First-principles data

BFBr + F⁺ dissociation channel of isolated BF2Br⁺
functional: ωB97M-V//ωB97X-D3(BJ)
remark: not checked against measurements
dissociation energy (T = 0 K): 13.32 eV

gas-phase dissociation AlMe2(CH2tBu)⁺ → AlMe2⁺ + CH2tBu
functional: ωB97M-V//ωB97X-D3(BJ)
remark: not checked against measurements
dissociation energy (T = 0 K): 1.31 eV

the gas-phase dissociation TeMe(SMe)⁺ → TeMe + SMe⁺
functional: ωB97M-V//ωB97X-D3(BJ)
remark: not checked against measurements
dissociation energy (T = 0 K): 3.62 eV

the gas-phase dissociation Sn(OH)(dmamp)⁻ (rearranged) → Sn(dmamp) + OH⁻, dmamp: 1-dimethylamino-2-methyl-2-propoxo
functional: ωB97M-V//ωB97X-D3(BJ)
remark: not checked against measurements
dissociation energy (T = 0 K): 2.51 eV

gas-phase dissociation Mo(O)EtCl⁻ (rearranged) → Mo(O)Et⁻ + Cl
functional: ωB97M-V//ωB97X-D3(BJ)
remark: not checked against measurements; a ground state's spin is unsure
dissociation energy (T = 0 K): 6.11 eV

gas-phase dissociation AlH2(NEtMe)⁻ → AlH2 + NEtMe⁻
functional: ωB97M-V//ωB97X-D3(BJ)
remark: not checked against measurements; the ion is at best metastable
dissociation energy (T = 0 K): 3.36 eV

gas-phase dissociation InMe(O2CH)⁻ → In(O2CH)⁻ + CH3
functional: ωB97M-V//ωB97X-D3(BJ)
remark: not checked against measurements
dissociation energy (T = 0 K): 2.36 eV

gas-phase reaction Zr(O)H⁻ → ZrH + O⁻
functional: ωB97M-V//ωB97X-D3(BJ)
remark: not checked against measurements; unsure, as CCSD(T) disagrees; a ground state's spin is unsure
dissociation energy (T = 0 K): 7.58 eV

ReO2 + H⁺ dissociation channel of isolated ReO2H⁺
functional: ωB97M-V//ωB97X-D3(BJ)
remark: not checked against measurements
dissociation energy (T = 0 K): 7.29 eV

reaction CCl2I2⁺(g, rearranged) → CCl2I⁺(g) + I(g)
functional: ωB97M-V//ωB97X-D3(BJ)
remark: not checked against measurements
dissociation energy (T = 0 K): 0.10 eV

gas-phase dissociation AlMe(hfac)⁺ → AlMe⁺ + hfac, hfac: hexafluoroacetylacetonato
functional: ωB97M-V//ωB97X-D3(BJ)
remark: not checked against measurements
dissociation energy (T = 0 K): 6.02 eV

gas-phase dissociation SnMe3Et⁺ → SnMe2Et⁺ + CH3
functional: ωB97M-V//ωB97X-D3(BJ)
remark: not checked against measurements
dissociation energy (T = 0 K): 1.09 eV

gas-phase dissociation n-C3F7I⁺ → n-C3F7 + I⁺, parent molecule: heptafluoro-1-iodopropane
functional: ωB97M-V//ωB97X-D3(BJ)
remark: not checked against measurements
dissociation energy (T = 0 K): 2.43 eV

the gas-phase dissociation SnH3F⁺ (rearranged) → SnH3⁺ + F
functional: ωB97M-V//ωB97X-D3(BJ)
remark: not checked against measurements
dissociation energy (T = 0 K): 3.48 eV

the gas-phase dissociation WO2Br2⁺ → WO2Br + Br⁺
functional: ωB97M-V//ωB97X-D3(BJ)
remark: not checked against measurements
dissociation energy (T = 0 K): 4.24 eV

SeBr + H⁺ dissociation channel of isolated SeHBr⁺
functional: ωB97M-V//ωB97X-D3(BJ)
remark: not checked against measurements
dissociation energy (T = 0 K): 7.16 eV

gas-phase dissociation MoH2Cl4⁻ (rearranged) → MoHCl4 + H⁻
functional: ωB97M-V//ωB97X-D3(BJ)
remark: not checked against measurements; unsure, as CCSD(T) disagrees
dissociation energy (T = 0 K): 5.01 eV

gas-phase dissociation FNO⁺ (in loosely held pieces) → NF + O⁺
functional: ωB97M-V//ωB97X-D3(BJ)
remark: not checked against measurements
dissociation energy (T = 0 K): 7.71 eV

the gas-phase dissociation HOBr⁺ → OH⁺ + Br
functional: ωB97M-V//ωB97X-D3(BJ)
remark: not checked against measurements
dissociation energy (T = 0 K): 4.53 eV

gas-phase reaction BiH3⁻ → BiH2 + H⁻
functional: ωB97M-V//ωB97X-D3(BJ)
remark: not checked against measurements; the ion is at best metastable
dissociation energy (T = 0 K): 1.33 eV

gas-phase dissociation SiI(NMe2)3⁻ → SiI(NMe2)2 + NMe2⁻
functional: ωB97M-V//ωB97X-D3(BJ)
remark: not checked against measurements; the ion is at best metastable; a dipole-bound anion wouldn't show in this basis
dissociation energy (T = 0 K): 3.40 eV

gas-phase reaction ReI4⁻ → ReI3 + I⁻
functional: ωB97M-V//ωB97X-D3(BJ)
remark: not checked against measurements
dissociation energy (T = 0 K): 2.69 eV

TiCl + H⁺ dissociation channel of isolated TiHCl⁺
functional: ωB97M-V//ωB97X-D3(BJ)
remark: not checked against measurements
dissociation energy (T = 0 K): 8.48 eV

gas-phase dissociation SiPh⁺ → Si + Ph⁺
functional: ωB97M-V//ωB97X-D3(BJ)
remark: not checked against measurements
dissociation energy (T = 0 K): 5.30 eV

fragmentation of gas-phase GeF(OH)⁺ to OH⁺ and neutral GeF
functional: ωB97M-V//ωB97X-D3(BJ)
remark: not checked against measurements
dissociation energy (T = 0 K): 6.98 eV

the gas-phase dissociation In(hmds)⁺ → In⁺ + hmds, hmds: bis(trimethylsilyl)amido
functional: ωB97M-V//ωB97X-D3(BJ)
remark: not checked against measurements
dissociation energy (T = 0 K): 1.63 eV

gas-phase dissociation MoO2Cl2(OMe2)⁺ (in loosely held pieces) → MoO2Cl(OMe2)⁺ + Cl
functional: ωB97M-V//ωB97X-D3(BJ)
remark: not checked against measurements
dissociation energy (T = 0 K): 0.91 eV

MoOF + O⁺ dissociation channel of isolated MoO2F⁺
functional: ωB97M-V//ωB97X-D3(BJ)
remark: not checked against measurements
dissociation energy (T = 0 K): 10.24 eV

the gas-phase dissociation SnMe2(NH2)2⁺ → SnMe(NH2)2⁺ + CH3
functional: ωB97M-V//ωB97X-D3(BJ)
remark: not checked against measurements
dissociation energy (T = 0 K): 1.05 eV

gas-phase dissociation (CF3)2C=CH2⁻ → CF3C(CF2)CH2 + F⁻, parent molecule: hexafluoroisobutene
functional: ωB97M-V//ωB97X-D3(BJ)
remark: not checked against measurements
dissociation energy (T = 0 K): 1.96 eV

gas-phase decomposition of the Co(SiCl3)(CO)4⁻ anion to SiCl3⁻ and neutral Co(CO)4
functional: ωB97M-V//ωB97X-D3(BJ)
remark: not checked against measurements; the double hybrid and the other functionals disagree
dissociation energy (T = 0 K): 0.99 eV

removal of one neutral chlorine atom from gaseous ScCl3(CO)⁻ to leave ScCl2(CO)⁻
functional: ωB97M-V//ωB97X-D3(BJ)
remark: not checked against measurements; a ground state's spin is unsure
dissociation energy (T = 0 K): 5.36 eV